Task: estimate the PET-OMat-S (machine-learned potential) result for ordered AlP₀.₅Sb₀.₅ [R3m] (remark: without LO-TO splitting).
Answer: highest-frequency Γ mode without LO–TO splitting 404 cm^-1

Q: What does rev-vdW-DF2 give for ScBN₂ [P-6m2] (remark: without LO-TO splitting)?
A: The highest-frequency Γ mode without LO–TO splitting is 951 cm^-1.

Q: What does r2SCAN+rVV10 give for SnCdO₂ [P4mm] (at 1 GPa)?
A: The length of lattice vector a is 3.871 Å, the c lattice constant is 4.325 Å, the calculated density is 6.740 g cm⁻³ and the mean nearest-neighbour (NN) spacing is 2.180 Å.

Task: estimate the SevenNet-l3i5 (machine-learned potential) result for ZnCs₂S₂ [Ibam] (+3% biaxial strain in the (001) plane).
Answer: strain energy per atom 5.233 meV per atom and average of the two in-plane principal stresses (tension taken as positive) 0.788 GPa